r²SCAN gives the (105) surface of Ag2CdGeS4 (I-42m) a γ<sub>surf</sub> of 0.44 J m-2.
r²SCAN predicts that the (110) facet of Cd<sub>3</sub>Te<sub>2</sub>S (Cmc2<sub>1</sub>, #36) has a γ<sub>surf</sub> of 0.28 J m-2.
r²SCAN predicts that the (110) facet of HfGeBr<sub>4</sub>Cl<sub>2</sub> (P1, #1) has a γ<sub>surf</sub> of 0.10 J m-2.
r2SCAN+rVV10 predicts that the (111) surface of SrY2Te4 (P2/m) has a γ<sub>surf</sub> of 0.44 J m-2.
r²SCAN predicts that the (10-2) surface of Li3MgGeP3 (Cc) has a γ<sub>surf</sub> of 0.60 J m-2.
r2SCAN+rVV10 predicts that the (111) facet of (BF<sub>3</sub>)(PF<sub>3</sub>) (P2<sub>1</sub>3, #198) has a γ<sub>surf</sub> of 0.02 J m-2.
r²SCAN predicts that the (112) facet of RuBe<sub>3</sub> (I4/mmm, #139) has a γ<sub>surf</sub> of 2.32 J m-2.
GGA-PBEsol predicts that the (221) facet of Ta<sub>6</sub>InSb (Pm-3, #200) has a γ<sub>surf</sub> of 2.21 J m-2.
r²SCAN predicts that the (112) surface of MnFeCoNiB4 (Pmm2) has a γ<sub>surf</sub> of 2.27 J m-2.
r2SCAN+rVV10 predicts that the (10-10) surface of 1T'''-MoS2 (P31m) has a γ<sub>surf</sub> of 0.73 J m-2.
r2SCAN+U predicts that the (20-1) facet of BiFeO<sub>3</sub> (Cc, #9) has a γ<sub>surf</sub> of 0.86 J m-2.
r²SCAN gives the (121) surface of Ho2HfO2N2 (Pbam) a γ<sub>surf</sub> of 1.54 J m-2.
r2SCAN+rVV10 gives the (001) facet of CsAgCdTe<sub>2</sub> (Pnma, #62) a γ<sub>surf</sub> of 0.36 J m-2.
r²SCAN predicts that the (101) surface of Ba2CaZn2As2F4 (I4/mmm) has a γ<sub>surf</sub> of 0.64 J m-2.
r²SCAN gives the (100) facet of NiZnAl<sub>4</sub> (P4/mmm, #123) (spin-restricted) a γ<sub>surf</sub> of 1.44 J m-2.
GGA-PBEsol gives the (100) surface of Ba2Pd (I41/amd) a γ<sub>surf</sub> of 0.38 J m-2.
r2SCAN+rVV10 predicts that the (010) facet of Zn<sub>4</sub>In<sub>2</sub>As<sub>3</sub>I<sub>5</sub> (Cmm2, #35) has a γ<sub>surf</sub> of 0.61 J m-2.
r²SCAN predicts that the (12-31) facet of V<sub>2</sub>Mo (P-3m1, #164) has a γ<sub>surf</sub> of 3.10 J m-2.
GGA-PBEsol gives the (11-22) facet of YBeAl (P-6m2, #187) a γ<sub>surf</sub> of 1.41 J m-2.
GGA-PBEsol gives the (101) facet of Pd<sub>2</sub>CuGa (I4/mmm, #139) a γ<sub>surf</sub> of 1.81 J m-2.
r²SCAN gives the (10-10) surface of SrHg3Ti4O12 (R-3) (remark: may be polar) a γ<sub>surf</sub> of 1.26 J m-2.
r2SCAN+rVV10 predicts that the (100) facet of Sb<sub>3</sub>AsO<sub>6</sub> (Pc, #7) has a γ<sub>surf</sub> of 0.59 J m-2.
r²SCAN gives the (0001) facet of BiIn<sub>2</sub>GaO<sub>5</sub> (P-6m2, #187) a γ<sub>surf</sub> of 0.79 J m-2.
r2SCAN+rVV10 predicts that the (11-23) facet of CsRbCd<sub>2</sub>Br<sub>6</sub> (R32, #155) has a γ<sub>surf</sub> of 0.28 J m-2.
r²SCAN predicts that the (110) facet of Ta<sub>9</sub>Ir<sub>8</sub>AuGa<sub>2</sub>Ge<sub>7</sub> (Imm2, #44) has a γ<sub>surf</sub> of 2.58 J m-2.
r²SCAN gives the (101) facet of Ga<sub>8</sub>Sn<sub>2</sub>O<sub>15</sub> (C2/c, #15) (remark: perhaps lowered by a distortion) a γ<sub>surf</sub> of 0.19 J m-2.
r2SCAN+rVV10 predicts that the (10-10) surface of Sc2AsTe (P63/mmc) has a γ<sub>surf</sub> of 0.98 J m-2.
r²SCAN gives the (21-30) surface of ReB3 (P-6m2) a γ<sub>surf</sub> of 3.47 J m-2.
r²SCAN predicts that the (001) facet of Rb<sub>2</sub>MoO<sub>4</sub> (C2/m, #12) has a γ<sub>surf</sub> of 0.21 J m-2.
r2SCAN+rVV10 gives the (001) facet of La<sub>3</sub>Ac<sub>4</sub>Te<sub>8</sub> (I4/mmm, #139) a γ<sub>surf</sub> of 0.56 J m-2.
r²SCAN gives the (112) facet of LiZnTiVN<sub>4</sub> (I-4, #82) a γ<sub>surf</sub> of 1.76 J m-2.
r²SCAN predicts that the (11-28) surface of SmNiP (P63/mmc) (no spin) has a γ<sub>surf</sub> of 1.45 J m-2.